compound; system; method; result
two-atom system of uncharged Ti and Rh in free space; lowest electronic state found; scalar-relativistic r²SCAN; "ε_HOMO(R = 1.2 Å) -3.18 eV; ε_HOMO(R = 1.3 Å) -3.10 eV; ε_HOMO(R = 1.4 Å) -3.02 eV; ε_HOMO(R = 1.5 Å) -2.94 eV; ε_HOMO(R = 1.6 Å) -2.62 eV; ε_HOMO(R = 1.8 Å) -3.13 eV"
an isolated pair of neutral Rh and I atoms; lowest electronic state found; scalar-relativistic r²SCAN; "ε_HOMO(R = 0.8 Å) -5.35 eV; ε_HOMO(R = 0.9 Å) -5.17 eV; ε_HOMO(R = 1 Å) -5.56 eV; ε_HOMO(R = 1.1 Å) -5.79 eV; ε_HOMO(R = 1.2 Å) -5.22 eV; ε_HOMO(R = 1.3 Å) -4.80 eV"
two-atom system of uncharged He and Mo in free space; lowest electronic state found; scalar-relativistic r²SCAN; "ε_HOMO(R = 0.07 Å) -4.34 eV; ε_HOMO(R = 0.1 Å) -4.26 eV; ε_HOMO(R = 0.125 Å) -4.27 eV; ε_HOMO(R = 0.15 Å) -4.31 eV; ε_HOMO(R = 0.2 Å) -4.44 eV; ε_HOMO(R = 0.25 Å) -4.47 eV"
an isolated pair of neutral Sc and Ru atoms; lowest electronic state found; scalar-relativistic r²SCAN; "ε_HOMO(R = 1.2 Å) -2.96 eV; ε_HOMO(R = 1.3 Å) -2.96 eV; ε_HOMO(R = 1.4 Å) -3.07 eV; ε_HOMO(R = 1.5 Å) -3.24 eV; ε_HOMO(R = 1.6 Å) -3.43 eV; ε_HOMO(R = 1.8 Å) -3.57 eV"
an isolated pair of neutral Li and Br atoms; lowest electronic state found; scalar-relativistic r²SCAN; "ε_HOMO(R = 0.1 Å) -2.53 eV; ε_HOMO(R = 0.125 Å) -2.77 eV; ε_HOMO(R = 0.15 Å) -2.77 eV; ε_HOMO(R = 0.2 Å) -2.91 eV; ε_HOMO(R = 0.25 Å) -2.99 eV; ε_HOMO(R = 0.3 Å) -3.05 eV"
two-atom system of uncharged As and Zr in free space; lowest electronic state found; scalar-relativistic r²SCAN; "ε_HOMO(R = 0.3 Å) -3.38 eV; ε_HOMO(R = 0.35 Å) -3.01 eV; ε_HOMO(R = 0.4 Å) -3.23 eV; ε_HOMO(R = 0.45 Å) -2.98 eV; ε_HOMO(R = 0.5 Å) -3.64 eV; ε_HOMO(R = 0.6 Å) -4.81 eV"
two-atom system of uncharged Ni and Pt in free space; lowest electronic state found; scalar-relativistic r²SCAN; "ε_HOMO(R = 0.35 Å) -5.30 eV; ε_HOMO(R = 0.4 Å) -5.32 eV; ε_HOMO(R = 0.45 Å) -5.31 eV; ε_HOMO(R = 0.5 Å) -5.26 eV; ε_HOMO(R = 0.6 Å) -5.70 eV; ε_HOMO(R = 0.7 Å) -5.11 eV"
an isolated pair of neutral Cu and Kr atoms; lowest electronic state found; scalar-relativistic r²SCAN; "ε_HOMO(R = 0.25 Å) -2.05 eV; ε_HOMO(R = 0.3 Å) -2.79 eV; ε_HOMO(R = 0.35 Å) -3.54 eV; ε_HOMO(R = 0.4 Å) -4.65 eV; ε_HOMO(R = 0.45 Å) -4.95 eV; ε_HOMO(R = 0.5 Å) -3.46 eV"
an isolated pair of neutral F and Bi atoms; lowest electronic state found; scalar-relativistic r²SCAN; "ε_HOMO(R = 0.6 Å) -3.61 eV; ε_HOMO(R = 0.7 Å) -4.38 eV; ε_HOMO(R = 0.8 Å) -4.39 eV; ε_HOMO(R = 0.9 Å) -4.03 eV; ε_HOMO(R = 1 Å) -3.97 eV; ε_HOMO(R = 1.1 Å) -4.64 eV"
an isolated pair of neutral Si and Rb atoms; lowest electronic state found; scalar-relativistic r²SCAN; "ε_HOMO(R = 1.8 Å) -2.83 eV; ε_HOMO(R = 2 Å) -2.74 eV; ε_HOMO(R = 2.2 Å) -2.89 eV; ε_HOMO(R = 2.4 Å) -3.10 eV; ε_HOMO(R = 2.6 Å) -3.27 eV"
two-atom system of uncharged W and Pt in free space; lowest electronic state found; scalar-relativistic r²SCAN; "ε_HOMO(R = 0.45 Å) -2.89 eV; ε_HOMO(R = 0.5 Å) -3.50 eV; ε_HOMO(R = 0.6 Å) -3.87 eV; ε_HOMO(R = 0.7 Å) -4.53 eV; ε_HOMO(R = 0.8 Å) -4.91 eV; ε_HOMO(R = 0.9 Å) -4.89 eV"
two-atom system of uncharged Na and Sn in free space; lowest electronic state found; scalar-relativistic r²SCAN; "ε_HOMO(R = 0.25 Å) -1.46 eV; ε_HOMO(R = 0.3 Å) -3.85 eV; ε_HOMO(R = 0.35 Å) -6.04 eV; ε_HOMO(R = 0.4 Å) -6.37 eV; ε_HOMO(R = 0.45 Å) -5.83 eV; ε_HOMO(R = 0.5 Å) -5.29 eV"
two-atom system of uncharged Rh and Hf in free space; lowest electronic state found; scalar-relativistic r²SCAN; "ε_HOMO(R = 0.8 Å) -3.59 eV; ε_HOMO(R = 0.9 Å) -3.65 eV; ε_HOMO(R = 1 Å) -3.52 eV; ε_HOMO(R = 1.1 Å) -3.42 eV; ε_HOMO(R = 1.2 Å) -3.32 eV; ε_HOMO(R = 1.3 Å) -3.37 eV"
an isolated pair of neutral Ne and Nb atoms; lowest electronic state found; scalar-relativistic r²SCAN; "ε_HOMO(R = 0.5 Å) -2.75 eV; ε_HOMO(R = 0.6 Å) -3.24 eV; ε_HOMO(R = 0.7 Å) -3.51 eV; ε_HOMO(R = 0.8 Å) -3.27 eV; ε_HOMO(R = 0.9 Å) -3.99 eV; ε_HOMO(R = 1 Å) -3.97 eV"
two-atom system of uncharged Ca and Sc in free space; lowest electronic state found; scalar-relativistic r²SCAN; "ε_HOMO(R = 1.8 Å) -2.13 eV; ε_HOMO(R = 2 Å) -2.64 eV; ε_HOMO(R = 2.2 Å) -2.70 eV; ε_HOMO(R = 2.4 Å) -2.68 eV; ε_HOMO(R = 2.6 Å) -3.15 eV; ε_HOMO(R = 2.8 Å) -3.22 eV"
two-atom system of uncharged Mg and Zn in free space; lowest electronic state found; scalar-relativistic r²SCAN; "ε_HOMO(R = 0.5 Å) -4.63 eV; ε_HOMO(R = 0.6 Å) -5.19 eV; ε_HOMO(R = 0.7 Å) -5.30 eV; ε_HOMO(R = 0.8 Å) -5.39 eV; ε_HOMO(R = 0.9 Å) -4.83 eV; ε_HOMO(R = 1 Å) -4.50 eV"
two-atom system of uncharged Be and Si in free space; lowest electronic state found; scalar-relativistic r²SCAN; "ε_HOMO(R = 0.25 Å) -8.62 eV; ε_HOMO(R = 0.3 Å) -6.35 eV; ε_HOMO(R = 0.35 Å) -6.16 eV; ε_HOMO(R = 0.4 Å) -6.24 eV; ε_HOMO(R = 0.45 Å) -6.39 eV; ε_HOMO(R = 0.5 Å) -6.55 eV"
two-atom system of uncharged Al and Au in free space; lowest electronic state found; scalar-relativistic r²SCAN; "ε_HOMO(R = 0.6 Å) -6.13 eV; ε_HOMO(R = 0.7 Å) -5.66 eV; ε_HOMO(R = 0.8 Å) -4.88 eV; ε_HOMO(R = 0.9 Å) -4.38 eV; ε_HOMO(R = 1 Å) -5.10 eV; ε_HOMO(R = 1.1 Å) -4.41 eV"
two-atom system of uncharged Sb and Ba in free space; lowest electronic state found; scalar-relativistic r²SCAN; "ε_HOMO(R = 0.35 Å) -2.96 eV; ε_HOMO(R = 0.4 Å) -3.25 eV; ε_HOMO(R = 0.45 Å) -3.30 eV; ε_HOMO(R = 0.5 Å) -5.70 eV; ε_HOMO(R = 0.6 Å) -5.12 eV; ε_HOMO(R = 0.7 Å) -4.40 eV"
an isolated pair of neutral Sc and Br atoms; lowest electronic state found; scalar-relativistic r²SCAN; "ε_HOMO(R = 0.6 Å) -5.11 eV; ε_HOMO(R = 0.7 Å) -4.58 eV; ε_HOMO(R = 0.8 Å) -3.06 eV; ε_HOMO(R = 0.9 Å) -2.11 eV; ε_HOMO(R = 1 Å) -3.20 eV; ε_HOMO(R = 1.1 Å) -2.88 eV"
two-atom system of uncharged Nb and Ta in free space; lowest electronic state found; scalar-relativistic r²SCAN; "ε_HOMO(R = 0.8 Å) -5.05 eV; ε_HOMO(R = 0.9 Å) -5.82 eV; ε_HOMO(R = 1 Å) -5.32 eV; ε_HOMO(R = 1.1 Å) -5.05 eV; ε_HOMO(R = 1.2 Å) -4.90 eV; ε_HOMO(R = 1.3 Å) -3.97 eV"
two-atom system of uncharged Ca and I in free space; lowest electronic state found; scalar-relativistic r²SCAN; "ε_HOMO(R = 2 Å) -3.24 eV; ε_HOMO(R = 2.2 Å) -3.40 eV; ε_HOMO(R = 2.4 Å) -3.57 eV"
two-atom system of uncharged Ni and As in free space; lowest electronic state found; scalar-relativistic r²SCAN; ε_HOMO(R = 2 Å) -5.33 eV
two-atom system of uncharged B and Hf in free space; lowest electronic state found; scalar-relativistic r²SCAN; "ε_HOMO(R = 1 Å) -3.62 eV; ε_HOMO(R = 1.1 Å) -3.69 eV; ε_HOMO(R = 1.2 Å) -3.57 eV; ε_HOMO(R = 1.3 Å) -3.69 eV; ε_HOMO(R = 1.4 Å) -3.70 eV; ε_HOMO(R = 1.5 Å) -4.07 eV"